Simulation summary

At the r2SCAN+rVV10 level, a top Ga atom (originally bonded to 3 N and 2 Cl) carrying 1 Br (the surface has 1 Cl fewer) on GaN (0001) slab carrying 0.75 Cl per top Ga (1.05 nm² surface cell) (remark: the polar slab has an unscreened field) shows a QTAIM charge of the Ga atom of 1.63 e, an outward relaxation of the Ga atom of -0.04 Å, a shortest gallium–surface bond length of 1.94 Å and a number of remaining Ga–surface bonds of 3.
According to r2SCAN+rVV10, a top Ga atom (originally bonded to 5 F) carrying 2 SCH3 (the surface has 2 F fewer) on GaF3(01-12) at its fivefold site (2.01 nm² surface cell) (remark: a state may be metastable) has a QTAIM charge of the Ga atom of 1.91 e, a Σq_Bader over the ligands of -0.59 e, an outward relaxation of the Ga atom of 0.30 Å, a shortest gallium–surface bond length of 1.91 Å and a number of remaining Ga–surface bonds of 4.